First-principles data

[RPBE on r²SCAN geometries] RuTi (Pm-3m), Cd migration by the vacancy mechanism, on Ru's site, paired with a vacancy of Ru (remark: the same calculation in r2SCAN missed its lab check; an upper bound): E_a for diffusion at constant c_v = 3.68 eV
[r²SCAN+rVV10 on rescaled rev-vdW-DF2 geometries] subsurface H_i in W(100), 1.2 H nm⁻², minimum-energy subsurface site no deeper than 2.15 Å (remark: the same calculation in rev-vdW-DF2 missed its lab check on pure metals): absorption energy of H relative to ½ H2(g) (negative = exothermic) = 0.72 eV, energy with respect to surface-adsorbed H = 1.74 eV
[DFT (PBEsol)] wurtzite-structure ZnO with 8.33% cation-site occupancy by scandium and 4.17% charge-compensating metal-site vacancies, zero pressure, one Zn42Sc4O48 SQS, single-domain state (remark: the same calculation in r2SCAN+rVV10 missed its lab check; functionals disagree widely): 33 component of the piezoelectric strain tensor d = 52.0 pm/V, d33,f piezo coefficient of a clamped thin film (c-axis direction) = 26.20 pm/V
[HSE06 hybrid DFT] monoclinic ZrO2 (P21/c), Ti on Zr's site next to Y on Zr's site, charge 0, spin 1/2, about C1 symmetry, nucleus: Ti with 6 O at 1.85 to 2.14 Å, part of the defect, 2.85 Å from the atom with the most spin (remark: transition-metal guests' couplings missed their lab check; a lower, rearranged state exists): ⁴⁷Ti Fermi contact term a_iso = 1.09 MHz, ⁴⁷Ti anisotropic hyperfine coupling b (A∥ = a + 2b) = 0.07 MHz
[r2SCAN meta-GGA] amorphous In-Ga-O with In:Ga = 2:1, Ga atom (bonded to 4 O; 3.48 Å from the defect) at an O vacancy holding one H (charge -1; as H on metal; the missing O was bonded to 3 In and 1 Ga; nearest metals In at 1.9 Å, Ga at 2.1 Å, In at 2.1 Å, In at 2.6 Å and In at 3.3 Å) (remark: not checked against measurements; a learned potential made the glass; the structure isn't a minimum in HSE06; it may ionize in a larger cell; metals trap two of the electrons, and in HSE06 such forms are almost never as stable as charge +1; without the cell's charged background, about 0.2 eV higher per unit of positive charge; with the core hole its sign may differ): Ga 1s binding energy shift in the initial-state approximation, relative to the Ga mean in the pristine film = 0.18 eV, Ga 1s binding energy shift without final-state effects, relative to the same atom in the absence of the defect = 0.10 eV
[HSE06 hybrid DFT] tetragonal BaTiO3 (P4mm, no. 99), La(Ti) (remark: the perfect host is probably unstable at 0 K; less sure for a partly filled d or f shell; the host's gap is unsure; not checked against measurements): E(+/-) - E_VBM = 0.62 eV, E_CBM - E(+/-) = 2.73 eV
[r²SCAN with half a core hole] amorphous mixed oxide of indium, gallium and zinc in the atomic proportions 2:3:1, O atom (of a hydroxyl; neighbours Ga at 1.85 Å (which has 4 O), In at 2.21 Å (6 O); H at 1.000 Å; 1.0 Å from the defect) at interstitial H (charge +1; as a hydroxyl; nearest metals Ga at 2.4 Å, In at 2.6 Å, In at 2.9 Å, Zn at 3.0 Å and Ga at 3.1 Å) (remark: such values missed their lab check; a learned potential made the glass; includes a lasting rearrangement of the glass): O K-edge XANES onset shift (same atom, with defect minus without) = 2.46 eV, E_centroid(with defect) − E_centroid(without defect) for the same atom's O K-edge absorption = 2.03 eV
[r²SCAN with a full core hole] amorphous Ga-Zn oxide (Ga:Zn = 2:1), O atom (neighbours Ga at 1.88 Å (which has 4 O), Ga at 1.93 Å (5 O), Zn at 1.94 Å (4 O)), defect-free, quenched sample 6, 1 eV broadening, energy scale calibrated to ZnO's measured peak (remark: not checked against measurements; a learned potential made the glass): peak absorption cross section at the oxygen K edge (1st peak out of 3) = 1.25 Mb, X-ray absorption cross-section σ at the 2nd of 3 O K-edge peaks = 0.70 Mb, oxygen K-edge X-ray absorption cross section at peak 3 of 3 = 0.89 Mb
[ωB97X-D3(BJ)] transition state for the gas-phase protolysis reaction Ta(CH3O)I4 + CH3OH → Ta(CH3O)2I3 + HI, singlet reaction channel: forming H–I bond length = 1.72 Å, H–I Mayer bond order (forming bond) = 0.74
[r²SCAN on r²SCAN+rVV10 geometries] As2Se3 in the amorphous state, one N2 molecule, most stable site in a single supercell, center 2.84 Å from the nearest unperturbed host atom, shortest guest–host distance d(N–Se) = 3.15 Å (remark: not checked against measurements; a learned potential made the glass): solution energy (relative to the free gas, negative if bound) = 0.20 eV
[r²SCAN on HSE06 geometries] α-Al2O3 (R-3c, no. 167), C(Al)–La(Al) pair, charge 0, spin 1/2, about C1 symmetry, nucleus: O with 1 C at 1.42 Å and 3 Al at 1.90 to 2.11 Å, 1.42 Å from the atom with the most spin: e²qQ/h for ¹⁷O = -7.55 MHz, site spin magnetisation (Voronoi-cell integration) = 0.053 electrons
[r2SCAN meta-GGA] gallium substituting for hafnium near the interface of amorphous HfO2 on amorphous InGa3Zn2O8, distance to interface 1 = 1.9 Å, in a-HfO2, O coordination number 6 (remark: one site in one model; shallow levels aren't counted): stable charge state at the a-InGa3Zn2O8 VBM = 1 e, q at E_F = E_CBM of amorphous InGa3Zn2O8 = -1 e
[harmonic transition-state theory on optB88-vdW//rev-vdW-DF2] SiCl4* → SiCl3* + Cl* over Si-terminated NiSi2(111) in the presence of 5.2 CH2CHCH2 per nm², simulation cell of 1.15 nm² in the surface plane (remark: the same calculation in rev-vdW-DF2 missed its lab check on clean surfaces' barriers; the surface itself rearranges; the layer has a lower arrangement that the search missed; the search may have missed a lower arrangement of the layer; the barrier may be too low, as DFT didn't follow the whole path; may be too fast, as any rise to the separated fragments isn't counted): log10 k_fwd (s⁻¹) at 200 °C = -9.4, log10 k_fwd (s⁻¹) at 300 °C = -5.5, log10 k_fwd (s⁻¹) at 400 °C = -2.7
[r2SCAN meta-GGA] amorphous mixed oxide of indium, gallium and zinc in the atomic proportions 1:3:6, O atom (bonded to 1 Ga and 3 Zn; 3.21 Å from the defect) at an O vacancy holding one H (charge -1; as H on metal; the missing O was bonded to 1 In, 1 Ga and 2 Zn; nearest metals Zn at 1.9 Å, Zn at 2.0 Å, Ga at 2.0 Å, In at 2.2 Å and Zn at 2.8 Å) (remark: not checked against measurements; a learned potential made the glass; it may ionize in a larger cell; metals trap two of the electrons, and in HSE06 such forms are almost never as stable as charge +1; without the cell's charged background, about 0.2 eV higher per unit of positive charge; with the core hole its sign may differ): O 1s binding energy shift in the initial-state approximation, relative to the O mean in the pristine film = 0.43 eV, O 1s binding energy shift without final-state effects, relative to the same atom in the absence of the defect = 0.13 eV
[rev-vdW-DF2] H/Si(001)-(2×1) (fully covered apart from the reacting sites), band of the antisymmetric Ge-H stretch of GeH3 bonded to Si (2 modes per cell) at the reacting site after the step Ge2H6(g) → GeH3* + GeH3* (at the two atoms of one dimer (bare Si and bare Sn)), lateral cell size 2.4 nm² (remark: the product may have lower forms): ⟨d⟩ of the stretching bonds = 1.543 Å
[r2SCAN meta-GGA] alpha-quartz SiO2 (P3221), C on O's site next to interstitial Li, net spin 1 μB at charge +2 and 2 μB at charge +1, in a metastable form at charge +1 (remark: one charge is never the lowest (negative U); the pair isn't bound at some charges; one vibration describes it poorly; from an extrapolated curve; such values missed their lab check): S (q = +1, from the q = +2 geometry) = 140
[ωB97X-D3(BJ)] gas-phase adduct of Ti(NH2)2F2 with NH3 preceding protonolysis to Ti(NH2)3F and HF, total electron spin 0: scissile Ti–F bond distance = 1.82 Å, MBO of the Ti–F bond that breaks in the reaction = 0.85, scissile H–N bond distance = 1.01 Å, MBO of the H–N bond that breaks in the reaction = 0.96, Ti–N distance (bond formed in the reaction) = 2.25 Å, Mayer bond index of the Ti-N bond that the reaction creates = 0.41
[G₀W₀@r²SCAN + r²SCAN relaxation energies] Ga3AlP4 (P-43m, no. 215), Ta(i), ordered phase of the alloy (remark: a lower state may be missing; spin-orbit coupling matters here, and is left out; less sure for a partly filled d or f shell; not converged with the cell's size; not checked against measurements): acceptor ionization energy (0/-) = 2.13 eV
[rev-vdW-DF2//r²SCAN+rVV10] hexafluorobutadiene adsorbed on Ge(100)-(2×1), with one OH and one H on each dimer, and every OH on the same side of the row, molecularly adsorbed at 0.78 per nm² (remark: not checked against measurements; at best metastable, as a reacted form is lower in r2SCAN+rVV10): E_ads (negative for stable adsorption) = -0.36 eV
[harmonic transition-state theory on optB88-vdW//rev-vdW-DF2] reaction Cu(Me-amd)* → Cu* + Me-amd* on Al-terminated θ-CuAl2(001) precovered with 2.2 Me-amd per nm², 1.83 nm² cell, Me-amd: N,N'-dimethylacetamidinate (remark: the same calculation in rev-vdW-DF2 missed its lab check on clean surfaces' barriers; the surface itself rearranges; it may split as it lands; the layer has a lower arrangement that the search missed; the saddle has no imaginary mode on a rigid slab; may be too fast, as any rise to the separated fragments isn't counted): log10 k_fwd (s⁻¹) at 200 °C = 12.4, log10 k_fwd (s⁻¹) at 300 °C = 12.5, log10 k_fwd (s⁻¹) at 400 °C = 12.5
[LAK with a full core hole on r²SCAN geometries] amorphous InGaZnO4 generated with a cooling rate of 3 K/ps, mean spectrum of 8 random O atoms, non-defective cell, melt-quench realization 7, spectrum broadened by 1 eV, photon energies calibrated using the experimental ZnO peak (remark: such values missed their lab check; a learned potential made the glass): rising-edge energy at 0.25 Mb in the O K-edge absorption spectrum = 532.09 eV, center of gravity of the O K-edge absorption from 528 to 548 eV = 538.59 eV, energy position E_max of the only O K-edge XAS maximum = 534.5 eV
[r²SCAN+rVV10] niobium cluster (n = 4) on a monolayer WS2 support, no reaction with the surface (remark: this method missed its lab check): energy of the non-flat (heaped or upright) geometry referenced to the flat-lying geometry = -0.80 eV
[ωB97X-D3(BJ)] the gas-phase protolysis WHCl5 + H2 → WH2Cl4 + HCl: ΔS of reaction at 1 bar and 298 K = 24.8 J/(mol K), ΔZPVE from reactants to products = 7.9 kJ/mol
[CCSD(T)//ωB97X-D3(BJ)] gas-phase dissociation La(OH)(OEt)2 → La(OEt)2 + OH (remark: not checked against measurements): bond dissociation energy at 0 K = 5.14 eV
[LAK on r²SCAN geometries] amorphous In-Zn-O with In:Zn = 2:1, Zn atom (bonded to 5 O at 1.94 to 2.16 Å), melt-quench model no. 3, without defects (remark: such values missed their lab check; a learned potential made the glass): C_Q (e²qQ/h) of ⁶⁷Zn = -18.1 MHz
[HSE06 hybrid DFT] wurtzite AlN (P63mc), Ca on Al's site next to Li on Al's site, charge -2, spin 1/2, about Cs symmetry, nucleus: Ca with 5 N at 2.16 to 2.78 Å, part of the defect, 2.16 Å from the atom with the most spin (remark: the isotropic part lacks core polarization): smallest-magnitude principal value of the ⁴³Ca hyperfine tensor = -14.9 MHz, ⁴³Ca hyperfine tensor eigenvalue of intermediate absolute value = -15.0 MHz, ⁴³Ca principal hyperfine constant A_3 (largest in magnitude) = -36.8 MHz
[DFT-LDA] bilayer of GaSe-type In2SeTe (Se-In-In-Te from the bottom) in AbbA CbbC stacking, site order: bottom to top, uppercase = anion (remark: not checked against measurements): total energy relative to AbbA BaaB stacking = -12.43 meV per unit cell, interlayer distance between facing atomic planes = 2.866 Å, electrostatic potential jump from the vacuum below to the vacuum above = 422.6 mV, interlayer C-mode frequency (rigid-layer approximation) = 16.2 cm^-1, rigid-layer breathing mode frequency = 22.2 cm^-1
[DLPNO-CCSD(T)/CBS//B3LYP-D4 plus ωB97M-V/SMD solvation] Si-F cleavage by OH⁻(aq) in Si(OH)3-F, with 2 extra explicit water molecules and 1 M etchant, via an associative route (remark: this method missed its lab check): maximum Gibbs energy rise from the reactants or any minimum to a later transition state at 25 °C = 54.2 kJ/mol, log10 of the reaction rate per bond in 1/s from the Eyring equation at 25 °C with 1 M etchant = 3.3
[CCSD(T)//ωB97X-D3(BJ)] gas-phase dissociation AuCl(PMe3) → Au(PMe3) + Cl (remark: not checked against measurements): bond dissociation energy at 0 K = 4.62 eV
[RPBE//r²SCAN+rVV10] initially unpassivated 4H-SiC(11-20) with 7.5 nm⁻² adsorbed Cl, removal of one surface atom as CCl4(g), lateral cell area of 1.07 nm² (remark: not checked against measurements; an upper bound): removal energy at the easiest site found, with any ligands taken from the surface = 5.86 eV
[harmonic transition-state theory on optB88-vdW//rev-vdW-DF2] CoCl2* → CoCl* + Cl* over Si-terminated CoSi2(111) in the presence of 5.4 CH3 per nm², simulation cell of 1.12 nm² in the surface plane (remark: the same calculation in rev-vdW-DF2 missed its lab check on clean surfaces' barriers; the surface itself rearranges; the layer rearranges into a lower form than its reference; the saddle has no imaginary mode on a rigid slab): log10 k_fwd (s⁻¹) at 200 °C = 7.4, log10 k_fwd (s⁻¹) at 300 °C = 8.3, log10 k_fwd (s⁻¹) at 400 °C = 8.9, lg(k_rev/s⁻¹) at 300 °C, site-normalised, unit coverages = 4.2
[ωB97M-V/SMD//B3LYP-D4 with no outer waters] the aqueous half-reaction [TiF(OH)(H2O)4]²⁺ + H⁺ + e⁻ ⇌ [TiF(H2O)5]²⁺ (remark: this method missed its lab check; the method's mean absolute error on like measurements is 0.49 V): standard reduction potential E° versus the standard hydrogen electrode = 0.71 V